First-principles data

Formula, Case, Method, Remark, Result
Al2SiO5 on GaN(0001), model's 60 Ga atoms bonded to four N in the GaN in a stack, PBEsol on HSE06 geometries, atoms' shifts narrowly missed their lab check; one small model of the interface, "mean initial-state Ga 2p core-level shift (CLS), referenced to the average BE inside the GaN 0.01 eV; minimum Ga 2p binding-energy shift in the initial-state approximation, referenced to the mean line inside the GaN -0.27 eV; max ΔBE(Ga 2p), initial state only, vs. the mean line inside the GaN 0.39 eV"
Al2O3 on In0.5Ga0.5As(110), model's 2 Ga atoms bonded to three As in the In0.5Ga0.5As in a stack, PBEsol on HSE06 geometries, atoms' shifts narrowly missed their lab check; one small model of the interface; the alloy is an ordered stand-in, "mean initial-state Ga 2p core-level shift (CLS), referenced to the average BE inside the In0.5Ga0.5As 0.13 eV; minimum Ga 2p binding-energy shift in the initial-state approximation, referenced to the mean line inside the In0.5Ga0.5As 0.13 eV; max ΔBE(Ga 2p), initial state only, vs. the mean line inside the In0.5Ga0.5As 0.13 eV"